DFT-PBEsol predicts that the point defect Mg_Fe in Sr2FeO3F [#107] (1 out of 4) has a total magnetization of the cell of 4 Bohr magnetons and a largest single-site spin moment (m_max) of 3.286 Bohr magnetons.

DFT-r2SCAN gives the point defect Fe_Li⁰ (site 4 of 4) in Li4NbFe3O12 [#3] (40-atom supercell) (remark: not the ground state) a total magnetization of the cell of 21 Bohr magnetons and a largest single-site spin moment (m_max) of 3.789 Bohr magnetons.

vdW-DF2 gives the point defect Sb_Te in Cd2Hg2Se3Te [#160] (1 out of 4) (remark: doubtful: the moment doesn't fit the electron count, so bands are partly filled on this k-mesh) a total magnetization of the cell of 0.632 Bohr magnetons and a largest single-site spin moment (m_max) of 0.120 Bohr magnetons.

r2SCAN+rVV10 gives the point defect Cd_Ag in AgNCO [#148] (doped with 8.33% cadmium) a total magnetization of the cell of 1 Bohr magnetons and a largest single-site spin moment (m_max) of 0.166 Bohr magnetons.

rVV10 gives the point defect P_Te (site 2 of 5) in TiPt4Se5Te5 [#156] (doped with 6.67% phosphorus) (remark: doubtful) a total magnetization of the cell of 0.632 Bohr magnetons.

WC gives the point defect Sb_V in TiVO4 [#29] (1 out of 8) a total magnetization of the cell of 8 Bohr magnetons and a largest single-site spin moment (m_max) of 1.534 Bohr magnetons.

DFT-PBEsol gives vanadium replacing aluminum in rhombohedral BiAlO3 [#161] (doped with 7.14% vanadium) a total magnetization of the cell of 2 Bohr magnetons and a largest single-site spin moment (m_max) of 1.492 Bohr magnetons.

TPSS gives the point defect Ir_Si in scheelite-type ZrSiO4 (doped with 12.5% iridium) a total magnetization of the cell of 1 Bohr magnetons and a largest single-site spin moment (m_max) of 0.610 Bohr magnetons.

PBEsol+U+SOC gives the point defect Cd_Li in LiMnO2 [#70] (1 out of 8) a total magnetization of the cell of 1 Bohr magnetons, a largest single-site spin moment (m_max) of 4.570 Bohr magnetons and a max. abs. orbital moment on a single atom of 0.006 Bohr magnetons.

BEEF-vdW predicts that the point defect Va_As⁰ (site 4 of 8) in GaAl3As4 [#156] (64-atom supercell) (remark: doubtful) has a total magnetization of the cell of 1 Bohr magnetons.

vdW-DF2 predicts that the point defect Va_Mg⁰ (site 1 of 3) in Mg3CdZn3O7 [#8] (28-atom supercell) (remark: doubtful: the run may have ended in a false, metastable or unconverged electronic or spin state) has a total magnetization of the cell of 2 Bohr magnetons.

r2SCAN+rVV10 predicts that MnCd7As16 [#5] (far configuration) has a total magnetization of the cell of 10 Bohr magnetons and a largest single-site spin moment (m_max) of 4.519 Bohr magnetons.